{"compound": "Mg6VZnO8", "space_group": "P4/mmm", "system": "neutral Mg vacancy (site 3 of 3), 32-atom cell", "method": "HSE", "calculated widest gap near the Fermi level [eV]": 2.753, "calculated gap between filled and empty levels [eV]": 2.753, "net spin moment of the cell [μB]": 4, "largest spin moment on one atom [μB]": 1.617}
{"compound": "LiNbO3-type MgTiO3", "method": "r²SCAN", "lattice constant a [Å]": 5.067, "lattice constant c [Å]": 13.73, "measured": "a = 5.077, c = 13.716 Å (LiNbO3-type, quenched from 21 GPa and 1600 °C, measured at ambient pressure, powder X-ray diffraction)"}
{"compound": "La3ScCo4Ge2Si2", "space_group": "I4mm", "method": "MACE-MPA-0 (machine-learned potential)", "remark": "doubtful: it relaxed to a cell whose proportions differ from the given one's by over 8%", "bulk modulus [GPa]": 64}
{"compound": "RbCdIrCl6(11-20) surface", "space_group": "P312", "system": "9.8 Å thick film", "method": "HSE", "calculated band gap [eV]": 2.47}
{"compound": "Cd3Hg3S4Te2", "space_group": "P3m1", "system": "substitutional As on the Te site (site 1 of 2), sublattice concentration 1/6", "method": "TM", "remark": "doubtful", "net spin moment of the cell [μB]": 0.120, "largest spin moment on one atom [μB]": 0.021}
{"compound": "NbW2Mo", "space_group": "Immm", "method": "rev-vdW-DF2", "density of states within about 0.4 eV of the Fermi level [states/eV per atom]": 0.473}
{"compound": "Pd8Al2Sb(1 0 0) surface", "space_group": "C2/m", "system": "13.2 Å thick film", "method": "HSE03", "density of states within about 0.2 eV of the Fermi level [states/eV per atom]": 0.309}
{"compound": "Ta3W(0001) surface", "space_group": "R-3m", "system": "4.7 Å thick film", "method": "PET-MAD-S 1.6 (machine-learned potential)", "surface energy [J/m2]": 3.22}